## amorphous mixed oxide of indium, gallium and zinc in the atomic proportions 5:1:3, O atom (bonded to 3 In and 1 Zn at 1.96 to 2.41 Å), defect-free, quenched sample 4
LAK on r2SCAN geometries results
remark: such values missed their lab check; a learned potential made the glass
¹⁷O quadrupolar coupling constant C_Q: 2.82 MHz

## amorphous oxide of In and Zn in the atomic ratio 1:3, O atom (bonded to 4 Zn at 1.92 to 2.04 Å), defect-free, quenched sample 1
LAK on r2SCAN geometries results
remark: such values missed their lab check; a learned potential made the glass
¹⁷O quadrupolar coupling constant C_Q: -1.33 MHz

## amorphous-phase InGaZnO$_{4}$, O atom (bonded to 1 In, 1 Ga and 2 Zn; 3.23 Å from the defect) at an O vacancy (charge +2; the missing O was bonded to 2 In and 2 Zn; nearest metals Zn at 2.0 Å, In at 2.2 Å, In at 2.5 Å, Zn at 2.6 Å and Ga at 3.1 Å)
r2SCAN results
remark: such values missed their lab check; a learned potential made the glass; includes a lasting rearrangement of the glass
¹⁷O quadrupolar coupling constant C_Q: 2.55 MHz
η (EFG): 0.15

## amorphous mixed oxide of indium, gallium and zinc in the atomic proportions 4:2:3, O atom (bonded to 2 In, 1 Ga and 1 Zn; 3.55 Å from the defect) at interstitial H (charge +1; as a hydroxyl; nearest metals Zn at 2.4 Å, In at 2.5 Å, Zn at 2.6 Å, In at 2.7 Å and Ga at 3.0 Å)
r2SCAN results
remark: such values missed their lab check; a learned potential made the glass
¹⁷O quadrupolar coupling constant C_Q: 2.36 MHz
η (EFG): 0.31

## amorphous mixed oxide of indium, gallium and zinc in the atomic proportions 1:2:1, O atom (bonded to 2 Ga and 1 Zn at 1.81 to 1.98 Å), defect-free, quenched sample 4
HSE06 on r2SCAN geometries results
remark: such values missed their lab check; a learned potential made the glass
¹⁷O quadrupolar coupling constant C_Q: 5.38 MHz

## amorphous mixed oxide of indium, gallium and zinc in the atomic proportions 3:1:1, O atom (bonded to 3 In and 1 Ga; 3.77 Å from the defect) at interstitial H (charge +1; as a hydroxyl; nearest metals Zn at 2.4 Å, In at 2.6 Å, Ga at 2.7 Å, In at 3.1 Å and In at 3.1 Å)
HSE06 on r2SCAN geometries results
remark: such values missed their lab check; a learned potential made the glass
¹⁷O quadrupolar coupling constant C_Q: 2.82 MHz

## amorphous mixed oxide of indium, gallium and zinc in the atomic proportions 1:3:2, O atom (bonded to 1 In and 2 Zn at 1.90 to 2.06 Å), defect-free, quenched sample 7
r2SCAN results
remark: such values missed their lab check; a learned potential made the glass
¹⁷O quadrupolar coupling constant C_Q: 4.78 MHz
η (EFG): 0.66

## amorphous In-Ga oxide (In:Ga = 3:1), O atom (bonded to 2 In and 1 Ga at 1.90 to 2.09 Å), defect-free, quenched sample 2
HSE06 on r2SCAN geometries results
remark: such values missed their lab check; a learned potential made the glass
¹⁷O quadrupolar coupling constant C_Q: 5.70 MHz

## amorphous-phase In$_{2}$O$_{3}$, O atom (bonded to 3 In; 3.20 Å from the defect) at interstitial H (charge +1; as a hydroxyl; nearest metals In at 2.5 Å, In at 2.5 Å, In at 2.6 Å, In at 2.7 Å and In at 2.8 Å)
LAK on r2SCAN geometries results
remark: such values missed their lab check; a learned potential made the glass
¹⁷O quadrupolar coupling constant C_Q: 4.07 MHz

## amorphous In-Ga-Zn oxide (In:Ga:Zn = 3:2:1), O atom (bonded to 3 In and 1 Zn; 2.74 Å from the defect) at interstitial H (charge -1; as a hydroxyl; nearest metals Ga at 2.4 Å, Zn at 2.6 Å, In at 2.7 Å, Ga at 2.8 Å and In at 2.9 Å)
HSE06 on r2SCAN geometries results
remark: such values missed their lab check; a learned potential made the glass; it may ionize in a larger cell; metals trap two of the electrons, and in HSE06 such forms are almost never as stable as charge +1
¹⁷O quadrupolar coupling constant C_Q: 1.44 MHz

## amorphous-phase Ga$_{2}$O$_{3}$, O atom (bonded to 4 Ga; to 3 Ga without the defect; 3.76 Å from the defect) at interstitial H (charge -1; as a hydroxyl; nearest metals Ga at 2.2 Å, Ga at 2.7 Å, Ga at 3.0 Å, Ga at 3.2 Å and Ga at 3.3 Å)
r2SCAN results
remark: such values missed their lab check; a learned potential made the glass; metals trap two of the electrons, and in HSE06 such forms are almost never as stable as charge +1; includes a lasting rearrangement of the glass
¹⁷O quadrupolar coupling constant C_Q: -3.90 MHz
η (EFG): 0.82

## amorphous In-Zn oxide (In:Zn = 2:1), O atom (bonded to 4 In; 3.94 Å from the defect) at interstitial H (charge +1; as a hydroxyl; nearest metals Zn at 2.4 Å, Zn at 2.5 Å, In at 2.6 Å, In at 2.7 Å and In at 2.9 Å)
LAK on r2SCAN geometries results
remark: such values missed their lab check; a learned potential made the glass
¹⁷O quadrupolar coupling constant C_Q: 1.42 MHz

## amorphous mixed oxide of indium, gallium and zinc in the atomic proportions 2:3:1, O atom (bonded to 1 In, 2 Ga and 1 Zn at 1.87 to 2.09 Å), defect-free, quenched sample 2
r2SCAN with semicore states results
remark: such values missed their lab check; a learned potential made the glass
¹⁷O quadrupolar coupling constant C_Q: 2.05 MHz

## amorphous mixed oxide of indium, gallium and zinc in the atomic proportions 1:3:6, O atom (bonded to 1 In, 1 Ga and 1 Zn at 1.86 to 2.12 Å), defect-free, quenched sample 1
r2SCAN with semicore states results
remark: such values missed their lab check; a learned potential made the glass
¹⁷O quadrupolar coupling constant C_Q: 5.11 MHz

## amorphous In-Ga-Zn oxide (In:Ga:Zn = 2:1:1), O atom (bonded to 3 In; 3.48 Å from the defect) at an O vacancy (charge 0; the missing O was bonded to 2 In, 1 Ga and 1 Zn; nearest metals Ga at 1.7 Å, In at 2.0 Å, In at 2.2 Å, Zn at 2.2 Å and Zn at 3.1 Å)
r2SCAN results
remark: such values missed their lab check; a learned potential made the glass; it may ionize in a larger cell
¹⁷O quadrupolar coupling constant C_Q: 3.96 MHz
η (EFG): 0.78

## amorphous mixed oxide of indium, gallium and zinc in the atomic proportions 10:1:1, O atom (bonded to 3 In and 1 Zn at 1.95 to 2.23 Å) (the higher in coupling of 2 such), defect-free, quenched sample 2
r2SCAN results
remark: such values missed their lab check; a learned potential made the glass
¹⁷O quadrupolar coupling constant C_Q: -0.54 MHz
η (EFG): 0.81